| Compound | Space group | Method | Worst-axis ρ_0λ [×10⁻¹⁶ Ω m²] |
|---|---|---|---|
| Sm2NiGa9Ge2 | P4/nmm, tetragonal | r²SCAN | 62.7 |